## SiC (P63mc), -0.8% biaxial strain in the (0001) plane
Tersoff (force field) results
energy relative to the unstrained cell: 2.500 meV/atom
mean in-plane stress, positive in tension: -5.038 GPa

## tetragonal SnTiBa2O6 (#123), biaxially strained by +0.8% in the (001) plane
r²SCAN results
energy relative to the unstrained cell: 1.533 meV/atom
mean in-plane stress, positive in tension: 2.585 GPa

## In8PAs7 (R3), +1.5% uniaxial strain along [1-100], other dimensions held
PBE results
energy relative to the unstrained cell: 1.469 meV/atom
uniaxial stress, positive in tension: 1.196 GPa

## tetragonal SnPbO2 (#99), [110] axis strained by +1.5%, remaining dimensions unchanged
LDA results
energy relative to the unstrained cell: 1.969 meV/atom
uniaxial stress, positive in tension: 2.325 GPa